{"compound": "MoTiS2Se2", "space_group": "P3m1, no. 156", "system": "neutral missing sulfur atom (next to 3 Ti), supercell size: 24 atoms", "method": "GFN1-xTB (tight binding)", "N(E) within ~0.4 eV of E_F [states/eV per atom]": 0.685}
{"compound": "ordered Sn0.125Ge0.875", "space_group": "Amm2, no. 38", "system": "antimony substitutional on tin, sublattice concentration 1/4", "method": "GFN1-xTB (tight binding)", "N(E) within ~0.4 eV of E_F [states/eV per atom]": 0.136}